{"compound": "low-cristobalite SiO2(101) (single-silanol coverage: 4.9 nm⁻²)", "system": "band of the Si-O stretch of OH bonded to Si (the lower in wavenumber of 2 such; one mode per cell) at the reacting site after the step O-SiMe3* + ZnEt2 → O-ZnEt* + SiMe3Et (earlier: SiMe3(NMe2) binds at O-H and loses NMe2 as HNMe2), lateral cell size 1.6 nm²", "method": "DFT (PBEsol)", "remark": "not checked against measurements; the product may have lower forms", "surface-normal component of the infrared intensity per cell [km/mol]": 83}
{"compound": "otherwise H-terminated Si(110)", "system": "band of the bend of SiH bonded to Ge and two Si (mixed with the wag of PH2 bonded to Ge; 3 modes per cell) at the reacting site after the step PH3(g) → PH2* + H* (at two bonded surface atoms (bare Ge and bare Ge)), lateral cell size 1.3 nm²", "method": "r2SCAN+rVV10", "remark": "not checked against measurements; the product may have lower forms", "surface-normal component of the infrared intensity per cell [km/mol]": 4.8}
{"compound": "OH-terminated amorphous InGaZnO4 (6.9 OH nm⁻²)", "system": "band of the symmetric N-C stretch of CH2 bonded to C and N (mixed with the C-C stretch of CH3 bonded to C; rock of CH3 bonded to C; the higher in wavenumber of 2 such; one mode per cell) at the reacting site before the step O-SiH2(NEt2)* + H2O → O-SiH2(OH)* + HNEt2 (earlier: SiH2(NEt2)2 binds at O-H and loses NEt2 as HNEt2), lateral cell size 1.2 nm²", "method": "DFT (PBEsol)", "remark": "not checked against measurements; one small patch, and a learned potential made the glass; rough, from few k-points", "I_IR per cell (in-plane, x + y) [km/mol]": 31}